DFT results

[ωB97M-V/SMD//B3LYP-D4] aqueous SnF3-OSn(OH)3 + HF + H3O⁺ reaction (Sn–O cleavage, SnO2 cluster model), pathway with the new ligand coordinating to the metal first, 3 additional explicit waters, preformed etchant complex at 1 mol/L (remark: this method missed its lab check; the metal has fewer neighbors than in many solids, so may react far more easily than its film; the metal may hold too few waters; ωB97M-V's barriers on metals are below measured ones; forms with a further bridge, which can be much lower, were left out): Gibbs energy barrier at 25 °C (largest rise from the reactants or any minimum reached first) = 60.2 kJ/mol, log10 of the Eyring rate per bond in s⁻¹ (25 °C, 1 mol/L of preassociated etchant) = 2.2
[ωB97M-V/C-PCM//B3LYP-D4] SiF3-Ge(SiH3)3 + HO2⁻ reaction in aqueous solution (Si–Ge bond oxidation, SiGe cluster model), 1 M etchant, +3 explicit H2O, multi-step oxidation (remark: this method missed its lab check; ωB97M-V's barriers for Ge and SiGe are far above those from measured etch rates): Gibbs energy barrier at 25 °C (largest rise from the reactants or any minimum reached first) = 35.7 kJ/mol, log10 of the Eyring rate per bond in s⁻¹ (25 °C, 1 mol/L of etchant) = 6.5